DFT results

At the r²SCAN+rVV10 level, Th₂PtSi₃ (Imm2) shows a calculated band gap of 0.00 eV.

According to r2SCAN meta-GGA, RuIrP (Pnma) has a volume per atom of 14.2 Å³/atom.